DFT results

reaction Ru(PF3)5(g) + 15/2 CH3OH(g) → Ru(s) + 15/2 CO(g) + 5 PH3(g) + 15 HF(g) by ωB97M(2) with measured sublimation enthalpies (remark: the same calculation in ωB97M-V missed its lab check) => reaction enthalpy at 298 K 17.26 eV
bare Cu(100), reaction SiMe3(NMe2) → SiMe3* + NMe2* (SiMe3(NMe2) = (dimethylamino)trimethylsilane), 1.01 nm² cell by r²SCAN+rVV10 => Bader atomic charge of the Cu atom taking part in the reaction, at the transition state 0.05 e, Bader atomic charge of the Si atom taking part in the reaction, at the transition state 2.46 e, Bader atomic charge of the N atom taking part in the reaction, at the transition state -1.16 e
amorphous Si3N4 with 4.3 NH2 and 4.3 NH per nm², reaction N-H* + HfCl4 → N-HfCl3* + HCl (first ligand exchange), in-plane supercell area 1.16 nm² by ωB97M-V//r²SCAN+rVV10 (remark: not checked against measurements; its edge-sharing tetrahedra may be unusually reactive; one patch of a glass that a learned potential made) => E(separated products) − E(separated reactants) -0.77 eV, energy of reaction from isolated reactants to adsorbed products, before any product desorbs -1.15 eV, desorption energy of the gaseous product 0.38 eV
amorphous InGaZnO4 (cooled at 3 K/ps), O atom (bonded to 2 In and 2 Ga at 1.85 to 2.45 Å), defect-free, quenched sample 1 by r²SCAN with semicore states (remark: such values missed their lab check; a learned potential made the glass) => C_Q (e²qQ/h) of ¹⁷O 3.49 MHz